Simulation summary

[DD-r2SCAN] beta-Ga2O3 [C2/m], Be on Ga's site next to interstitial H, in its lowest form at each charge (remark: not checked against measurements): Ω_rel at q = 0 = -5.9 Å³, biaxial strain coefficient of the formation energy, (001) plane, tensile strain positive, charge state q = 0 = 113 meV/%, slope of defect formation energy vs. axial tensile strain, uniaxial stress in the [100] direction, q = 0 = 1 meV/%
[DD-r2SCAN] rhombohedral LaAlO3 [R-3c], interstitial P, in the lowest form on its migration path (remark: rough, as the host's stress is far from linear; depends on the cell's size; a rival form or path lies close; not checked against measurements): charge-state -1 relaxation volume, Fermi level pinned to the valence band edge = 30.2 Å³, trace of the relaxation volume tensor for q = -1, EF at the CBM = 31.5 Å³